monoclinic Li2ZrO3 (C2/c); DFT-r2SCAN; K_0: 110 GPa
La3Y2Bi3 intermetallic (P63/mcm); r2SCAN+rVV10; shear modulus: 29 GPa; Young's modulus (Y): 74 GPa
Cd3ZnSe4 (P-43m), temperature: 300, grain: 1; DFT-r2SCAN; max. principal κ_L (300 K, BTE, r2SCAN): 5.77 W/m·K; directionally averaged lattice thermal conductivity κ_l at 300 K for a monoisotopic composition (Peierls–Boltzmann equation, r2SCAN): 5.86 W/m·K; four-phonon (4ph) share of scattering among the phonons responsible for heat transport at 300 K from the Peierls–Boltzmann equation in r2SCAN: 23.8 %; phonon MFP at 50% of cumulative κ_L at 300 K from the Boltzmann transport equation with r2SCAN: 139.6 nm; r2SCAN-BTE κ_l ∥ a at 300 K: 5.77 W/m·K; b-axis lattice thermal conductivity at 300 K from the Boltzmann transport equation with r2SCAN: 5.77 W/m·K
orthorhombic SrCeO3; DFT-r2SCAN (remark: without LO-TO splitting); highest Γ-point phonon frequency: 657 cm^-1
KBH4 (P42/nmc); DFT-r2SCAN; computed E_g: 6.55 eV
BiSc4Te3 (P63/mmc); DFT-r2SCAN; E_f: -1.22 eV per atom
(100) arsenopyrite-type OsAsS surface; r2SCAN+rVV10; surface energy γ: 1.79 J/m^2
In5Bi3 intermetallic (I4/mcm), (114) face; r2SCAN+rVV10; work function Φ: 4.23 eV
Fe5Co6Al intermetallic (Immm); DFT-r2SCAN; net spin moment: 2.07 Bohr magnetons per atom
warwickite-type MgFeO(BO3); HSE06, on the structure from r2SCAN+U, of the electrons alone, at long wavelengths; birefringence Δn: 0.083; refractive index: 1.908
gallium vanadium oxide (GaVO4) (Cmcm); r2SCAN, harmonic; lowest optical phonon frequency ω_opt(Γ) in r2SCAN (< 0 if imaginary): 158 cm^-1; highest zone-centre mode frequency from r²SCAN, neglecting LO–TO splitting: 963 cm^-1; lowest phonon frequency at cell-doubling wave vectors from r2SCAN (negative values denote imaginary modes): 90 cm^-1; wavenumber of the largest imaginary mode at the r²SCAN level (written as negative, 0 if absent): 0 cm^-1; max. phonon freq. (r2SCAN): 1032 cm^-1; r²SCAN mean phonon frequency: 418 cm^-1
UCoNi intermetallic (Imma); DFT-r2SCAN; fraction of the positive contribution to thermal expansion canceled by modes with negative Grüneisen parameters at 300 K (r2SCAN): 0.00 %; orientationally averaged coefficient of linear thermal expansion α_L at 300 K from fully quasiharmonic r²SCAN calculations: 16.1 10⁻⁶/K; CTE-mismatch stress per kelvin on a Si substrate (r2SCAN CTE): 2.64 MPa/K
MgCo4Zn (F-43m); DFT-r2SCAN; E_f: 0.07 eV per atom
Cu2MgSiSe2S2 (C2); Boltzmann equation in r2SCAN; r2SCAN BTE coherent share of κ_lat at 300 K: 2.45 %; ratio of largest to smallest principal lattice thermal conductivity at 300 K from the phonon Boltzmann equation at the r²SCAN level: 1.19; r2SCAN BTE phonon thermal conductivity κ_ph in the direction of poorest heat conduction at 300 K: 4.08 W/m·K; mean phonon Γ/ω at 300 K (r2SCAN BTE): 2.85 %; r2SCAN direction-averaged lattice thermal conductivity κ_L at 300 K: 4.48 W/m·K
CaMg4Zn2 intermetallic (P42/mnm); linear response in r2SCAN; λ_ep: 0.43
lead lanthanum bromide (PbLa2Br2) (P-3m1); HSEsol; E_f: -1.58 eV per atom